Computed values

Q: What does PBE0 give for the neutral Ge self-interstitial (Ge_i) in SnGe4O9 [C2, monoclinic] (simulation box of 28 atoms)?
A: The computed HOMO-LUMO gap is 2.080 eV.

Q: What does HSE03 give for USbTe (100) [P4/nmm, tetragonal] (thickness t = 6.4 Å)?
A: The max. atomic spin moment ms is 2.565 μB.

Q: What does BEEF-vdW give for a Sb atom occupying a Se lattice site (Sb_Se) (site 3 of 4) in Cd5ZnS2Se4 [Cm, monoclinic] (1/12 substitution) (remark: doubtful: it includes the strain energy of another functional's geometry)?
A: The ΔE_sub is 2.30 eV.

Task: estimate the mBEEF result for an Ag atom occupying a vanadium lattice site (Ag_V) in CV2 [P-3m1, trigonal] (1/18 substitution) (remark: doubtful: it includes the strain energy of another functional's geometry).
Answer: ΔE_sub 3.63 eV